Task: estimate the r2SCAN result for Ba₂C₂Te [C2/m, monoclinic].
Answer: mean first-shell distance at the C site 1.256 Å